We ran DFT-r2SCAN on FeRuIrGe (P2_1/m, monoclinic) and found that its ΔE_f is -0.19 eV/atom.
We ran r²SCAN+U on Ba4Cu3O6(O2) (R3m, rhombohedral) and found that its ΔE_f is -1.91 eV/atom.
When Mg2Ti3N2 (P6_3/mmc, hexagonal) is calculated with DFT-r2SCAN, the ΔE_f is -1.10 eV/atom.
When Ti7C4Bi3 (Immm, orthorhombic) is calculated with r²SCAN+rVV10, the ΔE_f is -0.71 eV/atom.
When Mn2Cu (C2/m, monoclinic) is calculated with DFT-r2SCAN, the ΔE_f is 0.05 eV/atom.
We ran DFT-r2SCAN on Co9Sn4Ge7 (R-3m, rhombohedral) and found that its ΔE_f is 0.03 eV/atom.
We ran DFT-r2SCAN on LiVB3 (R-3m, rhombohedral) and found that its ΔE_f is -0.57 eV/atom.
When NiPt6Al (P4/mmm) is calculated with DFT-r2SCAN, the ΔE_f is -0.40 eV/atom.
When Ge3B7As3N7 (P-3, trigonal) is calculated with DFT-r2SCAN, the ΔE_f is -0.97 eV/atom.
We ran DFT-r2SCAN on Li4CaSi2S2 (P-3m1, trigonal) and found that its ΔE_f is -1.11 eV/atom.
We ran DFT-r2SCAN on ZrRu3C (Pm-3m, cubic) and found that its ΔE_f is -0.37 eV/atom.
We ran r²SCAN+rVV10 on BeHf6Cl12 (R-3) and found that its ΔE_f is -1.85 eV/atom.
When Cs3Pt2Cu (R-3c, rhombohedral) is calculated with DFT-PBEsol, the ΔE_f is 0.12 eV/atom.
We ran DFT-r2SCAN on Cs2CaCl4 (P2_1/c, monoclinic) (ISPIN = 1) and found that its ΔE_f is -2.43 eV/atom.
When Ca15ZnO16 (I4_1/amd, tetragonal) is calculated with r²SCAN0, the ΔE_f is -2.63 eV/atom.
When GaCr2RhO6 (Pna2_1, orthorhombic) is calculated with DFT-HSE06, the ΔE_f is -1.85 eV/atom.